DFT results

amorphous InGaZnO4 of low density (4.75 g/cm³), O atom (bonded to 2 In and 1 Ga; 3.14 Å from the defect) at interstitial H (charge -1; as a hydroxyl; nearest metals Zn at 2.5 Å, In at 2.9 Å, Ga at 3.3 Å, Ga at 3.4 Å and Zn at 3.6 Å)
functional: HSE06 on r2SCAN geometries
remark: such values missed their lab check; a learned potential made the glass; it may ionize in a larger cell; metals trap two of the electrons, and in HSE06 such forms are almost never as stable as charge +1
¹⁷O NMR quadrupolar coupling parameter C_Q: 5.04 MHz

(101) surface of α-cristobalite SiO2 with a single-silanol density of 4.9 nm⁻², O atom (in Cl3H2HfO2Y; bonded to 2 H and Y) of the adsorbed product of the step Y-O-H* + HfCl4 → Y-O-HfCl3* + HCl (earlier: YCp3 binds at O-H and loses Cp as CpH, then H2O replaces the grafted group's Cp with OH, releasing CpH (twice)), adsorption density 0.61 nm⁻²
functional: r2SCAN on r2SCAN+rVV10 geometries
remark: one OH had gained or lost an atom beforehand, which the equation doesn't show; the product may have lower forms
ground-state q_Bader(O): -1.27 e
q_Bader(O) with the core hole (hole charge included): -0.82 e
increase in the adsorbate's Bader electron population with the core hole (an overestimate of the charge transfer): 0.12